GaAs (F-43m): calculated and measured properties

Lattice thermal conductivity at 300 K. Calculations give 36.52 W/(m K) with Boltzmann equation in PET-MAD, on a structure that the potential relaxed and DFT didn't, by the Boltzmann equation in a learned potential. Experiment gives 0.46 W/(cm K), or 46 W/(m K) (thermal conductivity, high resistivity), 0.48 W/(cm K), or 48 W/(m K) (thermal conductivity, rounded guide value) and 0.44 W/(cm K), or 44 W/(m K) (thermal conductivity, zincblende, 300 K).